Calculated properties

transition-state theory on optB88-vdW//r2SCAN+rVV10 gives the reaction EtOH → C2H5O* + H* (by C-H scission; EtOH = ethanol) on bare Ru(0001) (1.01 nm² cell, gas at 10 Pa) (remark: r2SCAN+rVV10 missed its lab check on sticking probabilities) an Arrhenius activation energy referenced to the adsorbed state at 250 °C of 0.57 eV, a log10 of the rate constant from the adsorbed state in s⁻¹ at 250 °C of 6.5, a decadic logarithm of the reverse reaction rate constant, k in s⁻¹, at 250 °C of 6.2 and a log10 of the probability of reaction per gas-surface collision at 250 °C of -2.5.
ωB97X-D3(BJ) predicts that gaseous IrMe(CO)3⁻ (doublet, anion of: tricarbonyl(methyl)iridium) has a lowest integrated Hirshfeld spin density on a single carbonyl ligand of 0.11 and a max Hirshfeld ρ_spin on one CO ligand of 0.35.
transition-state theory on optB88-vdW//r2SCAN+rVV10 gives the reaction C4H9S* + H2O → BuSH + OH* at a full inhibitor layer of butanethiol (bound by BuSH → C4H9S* + ½ H2; 6.1 per nm²) on clean (111) surface of copper (A = 1.48 nm², P = 10 Pa) (remark: r2SCAN+rVV10 missed its lab check on layers' densities and losses; a higher saddle may lie on the way) a decadic logarithm of the reverse reaction rate constant, k in s⁻¹, at 250 °C of 12.4 and a log10 of the probability of reaction per gas-surface collision at 250 °C of -13.8.
r2SCAN+rVV10 gives the reaction HfCp(NMe2)3 → C11H22HfN3* + H* (by C-H scission; HfCp(NMe2)3 = (cyclopentadienyl)tris(dimethylamido)hafnium) at a full inhibitor layer of benzenethiol (bound by PhSH → C6H5* + S* + ½ H2; 2.0 per nm²), less one molecule per cell, on clean (110) surface of tungsten (A = 1.48 nm² per cell) a reacting C-H distance at the transition state of 1.44 Å, a reacting H-W distance at the transition state of 1.86 Å and a reacting C-W distance at the transition state of 2.23 Å.
r2SCAN+rVV10 predicts that the reaction SiHCl3(g) → SiHCl2* + Cl* (dissociative adsorption) at the two atoms of one dimer (bare Si and bare Si) on hydrogen-covered Si(001)-(2×1) surface, apart from the reaction site, with one gallium atom directly underneath that site (A = 2.36 nm² per surface cell) has a d(Si–Si) at the TS (bond formed) of 2.79 Å, a d(Cl–Si) at the TS (bond formed) of 2.28 Å, a transition-state interatomic distance of the Si–Cl bond broken in the reaction of 2.30 Å and a lower bound on ν_imag at the transition state of 88 cm^-1.
optB88-vdW//rev-vdW-DF2 predicts that the reaction Al(C2H5)3Cl* → Al(C2H5)2Cl* + C2H5* on Al-terminated θ-CuAl2(001) (remark: the same calculation in rev-vdW-DF2 missed its lab check) has a transition-state energy relative to the adsorbed reactant of 0.37 eV.
rev-vdW-DF2 predicts that the reaction Mo((CH3)3CN)2Cl2(g) + 1/3 O3(g) → Mo(s) + 2 CH3C(CH3)NH(g) + 1/2 C2H4(g) + CO(g) + 2 HCl(g) (remark: this method missed its lab check, putting depositions too far uphill) has a ΔE_rxn (electronic) of 1.99 eV, a Gibbs free energy change at 200 °C for gaseous reactants and products each at 1 bar of -1.50 eV, a Gibbs free energy change at 300 °C for gaseous reactants and products each at 1 bar of -2.15 eV and a Gibbs free energy change at 400 °C for gaseous reactants and products each at 1 bar of -2.79 eV.
r2SCAN-D4//ωB97X-D3(BJ) gives the gas-phase dissociative electron attachment e⁻ + HfCl3(OMe) → HfCl3⁻ + OCH3 (remark: not checked against measurements) a thermochemical threshold E_th(0 K) of 4.08 eV.
HSE06 ΔSCF on r2SCAN geometries predicts that Sn_Al in rhombohedral AlLaO3 (charge +1, atom: O with 1 Al at 1.87 Å, 1 Sn at 2.00 Å and 4 La at 2.51 to 3.02 Å, 2.0 Å from the defect) (remark: such values missed their lab check) has an O 1s core-level shift relative to the perfect crystal of 0.58 eV.
r2SCAN on r2SCAN+rVV10 geometries predicts that a surface Ga atom (bonded to 4 O, and to C of the adsorbate; 0.9 Å below the adsorbate-free surface's top heavy atom) beside intact adsorbed MgCp2 on pristine surface of amorphous InGaZnO4 (at a coverage of 0.86/nm²) (remark: one small patch, and a learned potential made the glass; partly dissociated, with a bond stretched by over 18%; at best metastable, as a reacted form is lower) has a ground-state QTAIM charge of Ga of 1.81 e and an atoms-in-molecules (AIM) charge on Ga with the core vacancy present and its charge counted of 2.09 e.
r2SCAN with HSE06 band edges gives Cd_Al in ordered In0.125Al0.875N in Cm (chemically ordered alloy, 2a site, 4 N neighbors, mean bond length 1.91 Å, elemental reservoirs) (remark: not converged with the cell's size; not checked against measurements) a defect formation energy E^f for a mid-gap Fermi level of 4.72 eV and a defect charge state q (E_F at midgap) of -1 e.
ωB97M-V//r2SCAN+rVV10 predicts that bis(ethylcyclopentadienyl)ruthenium adsorbed on a full inhibitor layer of acetic acid (bound by AcOH + OH* → C2H3O2* + H2O; 3.4 per nm²), less one molecule per cell, on a-SiO2 with a surface OH coverage of 4.1 per nm² (A = 1.45 nm² per cell) (remark: not checked against measurements; one patch of a glass that a learned potential made; the slab has a lower form) has an E_ads of the molecule (negative = bound) of -0.85 eV.
r2SCAN+rVV10 predicts that hexagonal wurtzite Al0.75Sc0.25N with a cation-site Mg fraction of 4.17% and an anion-site O fraction of 4.17% (cell and ions relaxed to zero stress, one Al34Sc12Mg2N46O2 SQS cell, single ferroelectric domain) (remark: this method missed its lab check) has a piezoelectric coefficient d33 of 16.8 pm/V, a piezoelectric coefficient d31 of -6.3 pm/V, a piezoelectric coefficient d15 of -2.8 pm/V and an effective piezoelectric coefficient d33,f of a clamped film along c of 9.92 pm/V.
HSE06 gives the Al_Hf–F_O center in monoclinic HfO2 (charge +1, spin 1/2, on the O site with 3 Hf at a mean 2.08 Å, about C1 symmetry, nucleus: Hf with 6 O at 2.02 to 2.23 Å and 1 F at 2.21 Å, 2.19 Å from the atom with the most spin) (remark: a lower, rearranged state exists) a spin density integrated over the atom's Voronoi cell of -0.005 electrons and a d contribution to the site's PAW-sphere spin magnetisation of -0.006 electrons.
r2SCAN+rVV10 gives monoclinic P21/c HfO2 with 9.38% cation-site Be doping and 4.69% of O sites vacant for charge compensation (0 GPa, Hf29Be3O61 quasirandom supercell, single configuration) (remark: not checked against measurements) an arithmetic mean of the Voigt and Reuss bulk moduli of 183 GPa and an isotropic aggregate shear modulus, (G_V + G_R)/2 of 89 GPa.
r2SCAN+rVV10 predicts that acetic acid adsorbed on hydroxylated hexagonal La2O3(0001), with 10.0 OH per nm² (coverage 0.83 per nm², intact) (remark: one of several forms of this termination; the surface is metastable, as it has a lower form; at best metastable, as a reacted form is lower in r2SCAN+rVV10; a bond of the surface opens) has a slab deformation energy of 1.29 eV, a deformation energy of the adsorbate of 1.52 eV, an interaction term of the adsorption energy, with adsorbate and surface in their deformed geometries of -3.69 eV and an adsorption energy contribution from nonlocal vdW correlation of -0.32 eV.
r2SCAN predicts that the intrinsic stacking fault on (111) in GaP in F-43m (with 2×10²⁰ free electrons per cm³) (remark: not checked against measurements) has a planar fault energy of 44.3 mJ/m².
r2SCAN gives the F_i–O_i center in Ge (at the experimental lattice parameters, charge state -1) (remark: such values missed their lab check; one k-point can split like atoms by about 0.3 eV) an initial-state shift in Ge 2p core-electron binding energy (ΔCEBE) from its perfect-crystal value, for a single atom 1.5 Å from the defect center of -0.51 eV, an initial-state shift in Ge 2p core-electron binding energy (ΔCEBE) from its perfect-crystal value, for a single atom 2.0 Å from the defect center of -0.58 eV, an initial-state shift in Ge 2p core-electron binding energy (ΔCEBE) from its perfect-crystal value, for a single atom 2.8 Å from the defect center of -0.30 eV, an initial-state Ge 2p BE shift vs. the perfect crystal (avg. of 2 atoms, 3.0 Å from defect center) of -0.46 eV, an initial-state shift in Ge 2p core-electron binding energy (ΔCEBE) from its perfect-crystal value, for a single atom 3.5 Å from the defect center of -0.61 eV and an initial-state Ge 2p BE shift vs. the perfect crystal (avg. of 2 atoms, 3.6 Å from defect center) of -0.39 eV.
HSE06 ΔSCF gives a Si atom (bonded to 1 O at 1.61 Å, 2 N at 1.67 to 1.80 Å and 1 Cl at 2.02 Å; bonded to the added Cl; 0.8 Å into the amorphous Si3N4 from the interface) at a Si dangling bond (backed by two N and one O) with added Cl (charge 0; 0.1 Å into the amorphous SiO2 from the interface) in a stack of SiO2 with an underlying Si3N4 layer (remark: atoms' shifts narrowly missed their lab check; one small model of the interface; the frozen core made Si's shifts 12% too large in test molecules) an E_B − ⟨E_B⟩ for Si 2p (average taken inside the amorphous Si3N4 without the defect) of 0.69 eV.
r2SCAN+rVV10 gives the N adatom defect in free-standing monolayer InSe a lowest-energy charge state for a mid-gap Fermi level of 0.00 e.
rev-vdW-DF2//r2SCAN+rVV10 gives the reaction SiH3CH3(g) + H* → SiH2CH3* + H2(g) (exchange with a surface group; the two bonds swap partners) at a surface Ge atom next to Si on Si(001)-(2×1):H (in-plane supercell area of 2.36 nm²) (remark: not checked against measurements; a state may be no true minimum) a reverse activation energy relative to the adsorbed products of 2.01 eV.
B3LYP-D4/C-PCM with no outer waters predicts that [Ca(NH3)(OH)(H2O)4]⁺ in aqueous solution (S = 0 state in an octahedral environment) has a Ca-NH3 coordination bond length of 2.514 Å, a Ca–OH distance of 2.162 Å, a shortest Ca–O(water) distance of 2.398 Å and a longest Ca–OH2 bond length of 2.430 Å.
harmonic transition-state theory on RPBE//rev-vdW-DF2 predicts that the reaction MoHCp2* → MoCp2* + H* on Mo/N-terminated β-Mo2N(001) has a log10 of the forward rate coefficient in s⁻¹ at 200 °C of 9.7, a log10 of the forward rate coefficient in s⁻¹ at 300 °C of 10.2, a log10 of the forward rate coefficient in s⁻¹ at 400 °C of 10.6 and a 300 °C reverse rate constant per site at unit coverages, log10(k/s⁻¹) of 8.3.
optB86b-vdW on r2SCAN geometries gives Cu diffusion via vacancies in ZrC in Fm-3m (on the Zr sublattice, in a pair with one Zr vacancy) (remark: the same calculation in r2SCAN missed its lab check; a lower path may be missing) a diffusion activation energy at constant vacancy concentration of 0.93 eV.